Computed values

1. TaPt9Ga2 (space group No. 123), lead substitutional on gallium, substitution level 1/8: PBEsol density of states within about 0.4 eV of the Fermi level 0.391 states/eV per atom
2. ScU3Re8 (space group P3m1): PBEsol formation energy 0.0 eV/atom
3. LaCoPb2Si (space group No. 42): HSE06 density of states within about 0.4 eV of the Fermi level 0.291 states/eV per atom
4. La9ScSn2 (space group No. 123), neutral lanthanum vacancy (site 1 of 4), calculated in a cell of 24 atoms: PBEsol density of states within about 0.4 eV of the Fermi level 1.280 states/eV per atom
5. Mg3Rh2Zn4 (space group No. 12): PBEsol volume 15 Å³/atom
6. cubic perovskite BaNbO3 (space group Pm-3m), Li substituting for Nb, 1 in 8: PBEsol (remark: doubtful) density of states within about 0.4 eV of the Fermi level 0.235 states/eV per atom
7. ordered Mg7In0.5Ga0.5 (space group No. 123), aluminum substitutional on gallium, substitution level 1/4: PET-OMAD-S (machine-learned potential) substitution energy 0.4 eV
8. PdPt3Te5Se3 (space group No. 146): r2SCAN energy of mixing from PdPt3Se8 and PdPt3Te8 in the R-3 structure 5.437 meV/atom, Poisson's ratio (Hill average) 0.370, longitudinal speed of sound in a polycrystal 3.740 km/s, transverse speed of sound in a polycrystal 1.699 km/s, elastic Debye temperature 201.2 K
9. Al2B4N5As (space group No. 146), cadmium substitutional on aluminum (site 2 of 2), substitution level 1/8: PBEsol net spin moment of the cell 1 μB, largest spin moment on one atom 0.105 μB
10. PtNi3 (space group R-3m), (10-10) surface, 6.8 Å film: BEEF-vdW magnetic moment 0.6 μB/atom
11. NbMo5Pt2 (space group No. 115): PBEsol density of states within about 0.4 eV of the Fermi level 1.065 states/eV per atom, energy of mixing from Mo3Pt and Nb3Pt in the Pm-3n structure 0.106 meV/atom
12. ordered ReS0.5Se0.5Te (space group No. 2), isolated sheet, 3 monolayers: r2SCAN electron affinity 4.1 eV